We ran N12-SX on SrCaAuAs in #216 (remark: without LO-TO splitting) and found that its highest Γ-point phonon frequency is 165 cm^-1.
We ran SOGGA on Co9Al2Ga in #71 and found that its atomic volume is 10.9 A^3/atom.